Computed values

Task: estimate the r²SCAN result for the (116) surface of Co2Pd5PbSeS [I4mm].
Answer: surface energy 0.85 J/m2